orthorhombic CuTa2O6 (Pmmm), temperature: 300 by Boltzmann equation in r²SCAN+U (remark: without scattering by spins) → r2SCAN+U direction-averaged lattice thermal conductivity κ_L at room temperature 9.29 W/m·K
monoclinic Ba₃CdCo₂O₆ (No. 5), temperature: 300 by Boltzmann equation in r²SCAN+U (remark: without scattering by spins) → r2SCAN+U direction-averaged lattice thermal conductivity κ_L at room temperature 1.75 W/m·K, lowest directional κ_L at room temperature (r2SCAN+U, phonon BTE) 1.47 W/m·K, ratio of maximum to minimum directional lattice thermal conductivity at room temperature from the Boltzmann transport equation with r2SCAN+U 1.36